DFT results

When an N atom (in a molecule with no bond to the surface; bonded to H and 2 C; donating an H bond to O) of intact adsorbed imidazole on amorphous SiO2 with 4.1 Si-CH3 groups/nm² (coverage 0.69 × 10¹⁴ cm⁻²) is calculated with HSE06 ΔSCF on r2SCAN+rVV10 geometries (remark: not checked against measurements; one small patch, and a learned potential made the glass), the core-level N 1s binding-energy shift (relative to N bonded to H and 2 C in gaseous imidazole) is -1.64 eV.
When the F⁻ + ClF4⁺ ion-pair channel of gas-phase ClF5 under electron impact is calculated with r2SCAN-D4//ωB97X-D3(BJ) (remark: not checked against measurements), the thermochemical threshold energy at 0 K is 9.75 eV.
We ran rev-vdW-DF2//r2SCAN+rVV10 on the reaction SiMe3(NMe2) → SiMe3* + NMe2* (dissociative adsorption) on bare Cu(100) (1.01 nm² cell) (remark: r2SCAN+rVV10 missed its lab check on barriers; a lower path may exist) and found that its activation barrier (from the adsorbed state) is 1.74 eV, its transition-state energy (relative to the separated reactants) is 0.98 eV, its reverse barrier is 1.33 eV and its overall barrier (largest rise from any state to a later one) is 1.74 eV.
When a Ga atom (neighbours O at 1.88, 1.94, 2.02 and 2.05 Å; H at 1.59 Å; nearest metal Ga at 3.02 Å; 1.59 Å from the defect) at an O vacancy holding one H (charge -1; as H on metal; the missing O was bonded to 2 In and 2 Ga; nearest metals Ga at 1.8 Å, Ga at 2.3 Å, In at 2.5 Å, Zn at 3.4 Å and In at 3.5 Å) in amorphous InGaZnO4 (cooled at 270 K/ps) is calculated with HSE06 on r2SCAN geometries (remark: such values missed their lab check; a learned potential made the glass; the structure isn't a minimum in HSE06; it may ionize in a larger cell; metals trap two of the electrons, and in HSE06 such forms are almost never as stable as charge +1; includes a lasting rearrangement of the glass), the quadrupole coupling C_Q of ⁷¹Ga is -24.6 MHz and the field-gradient asymmetry η is 0.20.
We ran PBE0-D3(BJ)/SMD//B3LYP-D4 on the aqueous reaction HCl + Nb(O)(OH)2(ONb(O)(OH)2) → Nb(O)Cl(OH)2 + Nb(O)(OH)3 (undissociated molecules at 1 mol/L in pure water, no explicit solvent) (remark: checked against only a few measurements) and found that its Gibbs energy of reaction at 25 °C is -19.9 kJ/mol.
When dissociative electron capture by gaseous AlCl2(OCH2CF3) to give AlCl(OCH2CF3) + Cl⁻ is calculated with ωB97M-V//ωB97X-D3(BJ) (remark: not checked against measurements), the thermochemical threshold energy at 0 K is 1.62 eV.
When the aqueous conversion of [ZrCl3(OH)2(H2O)]⁻ (octahedral, singlet) to [ZrCl3(OH)2(H2O)2]⁻ (pentagonal bipyramidal, singlet) (balanced with H2O(l)) is calculated with r2SCAN-D4/SMD//B3LYP-D4 with no outer waters (remark: not checked against measurements), the standard Gibbs energy change at 25 °C is 35.4 kJ/mol.
When the second transition state in the aqueous cleavage of the Ti-N bond of Ti(OH)3-NHTi(OH)3 (a cluster model of the oxidised surface of a nitride of Ti) by two HF (3 further explicit waters, etchant at 1 mol/L, its parts already together, a path on which the metal first binds the new group; at this point: Ti-F forms) is calculated with B3LYP-D4/C-PCM, the Ti-N distance (bond to the leaving group) is 2.116 Å, the magnitude of the imaginary frequency is 87 cm-1, the Ti-F distance (forming bond) is 2.829 Å and the angle between the forming bond and the bond to the leaving group is 88 degrees.
When (Lu, Ta) co-doped rutile TiO2 with 1 Lu and 1 Ta on Ti sites in 8 formula units (clamped single-domain crystal at 0 K, lowest-energy atomic arrangement found, optimized at zero stress, space group Cm, referred to ideal rutile axes a ≤ b) is calculated with DFT-LDA (remark: the same calculation in r2SCAN+rVV10 missed its lab check; functionals disagree over twofold along one direction; the cell is polar, so this may be a frozen ferroelectric's response; undoped rutile TiO2 comes out much too soft), the mean static permittivity is 132, the static permittivity along a is 146, the static permittivity along b is 146 and the static permittivity along c is 105.
We ran transition-state theory on rev-vdW-DF2//r2SCAN+rVV10 on the reaction [C2H5O]* + Ru(EtCp)2 → EtCp* + [C2H5O]Ru(EtCp) (Ru(EtCp)2 = bis(ethylcyclopentadienyl)ruthenium) at a full inhibitor layer of ethanol (bound by EtOH + OH* → C2H5O* + H2O; 5.6 per nm²) on Cu2O(100) slab with 5.6 bridge-bonded OH per nm² (native Cu oxide model) (1.43 nm² surface unit cell, gas-phase pressure of 10 Pa) (remark: not checked against measurements; from a constrained structure, not a true saddle; the final products' energy is unknown; with estimated vibrations) and found that its log10 of the net rate per site in s⁻¹, ignoring competing reactions (150 °C) is -64.3, its log10 of the net rate per site in s⁻¹, ignoring competing reactions (250 °C) is -52.1 and its log10 of the net rate per site in s⁻¹, ignoring competing reactions (350 °C) is -43.7.
When an O atom (bonded to 2 Hf at 1.99 to 2.12 Å and 1 Ru at 2.30 Å; 1.9 Å into the amorphous HfO2 from the electrode's outer plane) in a stack of Ru(0001)/a-HfO2/Ru(0001) is calculated with LAK ΔSCF on r2SCAN geometries (remark: atoms' shifts narrowly missed their lab check; one small model of the interface; the stack has a lower, rebuilt form; the oxide's binding energies are probably too high), the core-level O 1s binding energy (from the Fermi level, calibrated to one measured line) is 530.32 eV.
We ran transition-state theory on rev-vdW-DF2//r2SCAN+rVV10 on the reaction O-H* + Hf(OtBu)4 → O-Hf(OtBu)3* + tBuOH (Hf(OtBu)4 = tetrakis(tert-butoxo)hafnium) on amorphous HfO2 with 6.7 OH per nm² (2.39 nm² cell, gas at 10 Pa) (remark: this method missed its lab check on sticking probabilities; one patch of a glass that a learned potential made) and found that its Arrhenius activation energy of the reaction from the adsorbed state (250 °C) is 0.23 eV, its log10 of the rate constant of the reaction from the adsorbed state in s⁻¹ (250 °C) is 11.1 and its log10 of the reaction probability per collision (250 °C) is 0.0.
When a Ge dangling bond (backed by two O and one Ge) near the interface of GeO2 on Ge(001) (model 2) (1.1 Å into the amorphous GeO2 from interface 1, total charge 0, reaction: Ge• + HF → Ge-F + H) is calculated with r2SCAN meta-GGA (remark: one path at one site in one model; a route with other bond changes is lower; an end point may not be fully relaxed; more than one step, with one saddle converged; not checked against measurements), the reverse barrier is 0.62 eV.
When the Al–H complex (Al_Ge–H_i) in rutile germanium(IV) oxide (space group P42/mnm) (charge 0, atom: O with 1 H at 0.99 Å, 1 Al at 1.99 Å and 2 Ge at 1.99 to 2.03 Å, 1.0 Å from the defect) is calculated with HSE06 ΔSCF on r2SCAN geometries (remark: such values missed their lab check), the core-level O 1s binding-energy shift (relative to the perfect crystal) is 1.75 eV.
When an O atom (bonded to 4 In; 2.55 Å from the defect) at an O vacancy holding one H (charge +1; as H on metal; the missing O was bonded to 1 In and 2 Zn; nearest metals Zn at 1.9 Å, In at 2.0 Å, Zn at 2.0 Å, In at 3.2 Å and Zn at 3.3 Å) in In-Zn-O in the amorphous phase (In:Zn at. ratio 1:2) is calculated with HSE06 on r2SCAN geometries (remark: such values missed their lab check; a learned potential made the glass), the quadrupole coupling C_Q of ¹⁷O is 3.81 MHz.
We ran optB88-vdW//rev-vdW-DF2 on the reaction Al(CH3CH(CH3)O)(N(CH3)2)2* → Al(N(CH3)2)2* + CH3CH(CH3)O* on Al-terminated Al3Ti(110) (remark: the same calculation in rev-vdW-DF2 missed its lab check) and found that its activation barrier from the adsorbed reactant is 0.69 eV and its energy of the transition state relative to the gas-phase reactant is -2.38 eV.
We ran ωB97X-D3(BJ) on the reactant complex of the gas-phase ligand exchange Pt(acac)2 + BH3 → PtH(acac) + BH2OC(CH3)(CHC(CH3)(O)) (singlet; acac: acetylacetonate) and found that its B-O distance (bond that the reaction forms) is 3.21 Å and its B-O Mayer bond order (bond that the reaction forms) is 0.00.
When the reaction HfCl4 → HfCl3* + Cl* at a full inhibitor layer of (dimethylamino)trimethylsilane (bound by SiMe3(NMe2) → SiC5H14N* + ½ H2; 1.8 per nm²), less one molecule per cell, on bare Pt(111) (1.67 nm² cell) is calculated with rev-vdW-DF2//r2SCAN+rVV10 (remark: not checked against measurements), the reaction energy (from the separated reactants to the adsorbed products) is -1.84 eV.
When the gas-phase dissociative ionization e⁻ + Ru(CO)3(NCMe) → Ru(CO)2(NCMe) + CO⁺ + 2 e⁻ (NCMe: acetonitrile) is calculated with B2GP-PLYP-D3(BJ)//ωB97X-D3(BJ) (remark: not checked against measurements), the thermochemical threshold energy at 0 K is 15.77 eV.
When an O vacancy with added H near the interface of amorphous HfO2 on amorphous InGa3Zn2O8 (1.4 Å into the amorphous InGa3Zn2O8 from interface 1) is calculated with HSE06 hybrid DFT (remark: one site in one model; a metastable level; the glass itself may hold the carrier; the passivant doesn't stay bonded at the defect; includes a wider rearrangement of the stack; this method missed its lab check), the transition level above valence band of amorphous InGa3Zn2O8 (+2/+1) is 2.25 eV.
When the reaction AlH2(hfac)* → AlH(hfac)* + H* on Rh(111) (hfac: hexafluoroacetylacetonate) is calculated with rev-vdW-DF2 (remark: this method puts whole depositions too far uphill), the reaction energy (each species adsorbed separately) is -0.74 eV.
We ran ωB97X-D3(BJ) on gaseous SiF2(OSiMe3) (name: difluoro(trimethylsiloxo)silicon) and found that its Hirshfeld charge on the central Si atom is 0.50 e, its Hirshfeld charge on each F atom is -0.20 e, its Hirshfeld charge on the trimethylsiloxo ligand is -0.10 e, its Hirshfeld spin population on the central Si atom is 0.76, its Hirshfeld spin population on each F atom is 0.07 and its Hirshfeld spin population on the trimethylsiloxo ligand is 0.10.
When the gas-phase dissociative ionization e⁻ + SiH2(NsBu2) → SiH2⁺ + NsBu2 + 2 e⁻ is calculated with PBE0-D3(BJ)//ωB97X-D3(BJ) (remark: not checked against measurements), the thermochemical threshold energy at 0 K is 11.91 eV.
We ran transition-state theory on r2SCAN+rVV10 on the reaction Si-N + NH3 → Si-NH2 + H-N of one molecule with one Si-N bond in a-SiBCN containing 8 at.% H (Si28B24N54C8H10 cell) (attack on Si bonded to 4 N, cleaving one typical 1.75 Å bond to N that links 3 Si, at 99° and 125° to that bond) (remark: not checked against measurements; the glass is a bond-switching model; the attacked bond doesn't fully break; no tunnelling or back reaction) and found that its log10 of the prefactor in s⁻¹ (including the zero-point term, 25 °C) is 11.2, its log10 of the prefactor in s⁻¹ (including the zero-point term, 400 °C) is 10.5 and its log10 of the prefactor in s⁻¹ (including the zero-point term, 900 °C) is 10.3.
We ran RPBE//r2SCAN+rVV10 on initially clean anatase TiO2(101) after substitution of 2.6 O atoms per nm², each by 2 Cl (1.16 nm^2 surface supercell) and found that its shift of the vacuum level from the unmodified surface (against the potential deep in the slab) is 0.95 eV.
We ran ωB97M-V//ωB97X-D3(BJ) on the gas-phase reaction Ir(CH2CHCH2)(CO)3 + CH3OH → Ir(CH3O)(CO)3 + CH3CHCH2 (remark: this method missed its lab check on transition metals' reaction enthalpies) and found that its reaction enthalpy at 298 K is 35.4 kJ/mol, its Gibbs energy of reaction at 100 °C and 1 bar is 24.0 kJ/mol, its Gibbs energy of reaction at 200 °C and 1 bar is 21.0 kJ/mol, its Gibbs energy of reaction at 300 °C and 1 bar is 18.2 kJ/mol and its Gibbs energy of reaction at 400 °C and 1 bar is 15.5 kJ/mol.
When the first transition state in the aqueous oxidation of the Ge-Si bond of GeH-Si at a corner of a ten-atom cage cut from silicon and capped with H, as on a (111) face, with Si elsewhere (a cluster model of SiGe) by H2O2 (3 further explicit waters, etchant at 1 mol/L, multistep oxidation; at this point: Si-O forms and 2 H transfers) is calculated with B3LYP-D4/C-PCM, the Ge-Si distance (bond to the leaving group) is 2.565 Å and the magnitude of the imaginary frequency is 494 cm-1.
When the gas-phase dissociative ionization e⁻ + RuBr3 → RuBr2⁺ + Br + 2 e⁻ is calculated with CCSD(T)//ωB97X-D3(BJ) (remark: not checked against measurements; a ground state's spin is unsure), the thermochemical threshold energy at 0 K is 11.29 eV.
When the reaction Si-O + NH3 → Si-NH2 + H-O of one molecule with one Si-O bond in a-SiOₓ (x = 1.75, Si40O70 model) (at a typical bond of length 1.63 Å, where the Si under attack has 3 O and 1 Si neighbors and the departing O has 2 Si, at 147° to the bond) is calculated with r2SCAN on r2SCAN+rVV10 geometries (remark: barely checked against measurements; the glass is a bond-switching model; probably about 0.2 eV too low, to judge by coupled cluster on molecules; the attacked bond doesn't fully break), the transition-state energy (relative to the free gas and the empty glass) is 2.18 eV.
When the gas-phase reaction TiCl4(NH3) → TiCl4 + NH3 is calculated with a collision-limit estimate on r2SCAN-D4//PBE0-D3(BJ) (remark: not checked against measurements), the log10 of an upper bound on the high-pressure rate constant in s⁻¹ (200 °C) is 10.1, the log10 of an upper bound on the high-pressure rate constant in s⁻¹ (300 °C) is 11.3 and the log10 of an upper bound on the high-pressure rate constant in s⁻¹ (400 °C) is 12.1.
We ran rev-vdW-DF2 on CH2NH/C54-TiSi2(131) (Si/Ti-terminated, axis convention a < b < c) and found that its shortest bond from adsorbate C to surface Si is 1.95 Å, its shortest bond from adsorbate N to surface Si is 1.84 Å, its shortest bond from adsorbate N to surface Ti is 2.21 Å, its longest C-H bond length within the adsorbate is 1.11 Å, its C-N bond length within the adsorbate is 1.48 Å and its N-H bond length within the adsorbate is 1.03 Å.
When an In atom (bonded to 5 O and 1 H; to 5 O without the defect; 2.42 Å from the defect) at interstitial H (charge -1; as H on metal; nearest metals Ga at 1.6 Å, Ga at 2.4 Å, In at 2.4 Å, Zn at 2.5 Å and Zn at 3.2 Å) in amorphous mixed oxide of indium, gallium and zinc in the atomic proportions 1:1:2 is calculated with LAK on r2SCAN geometries (remark: such values missed their lab check, which had only other elements; a learned potential made the glass; usually not the lowest form at this charge; the sign means little, as η is near 1), the quadrupole coupling C_Q of ¹¹⁵In is 209 MHz.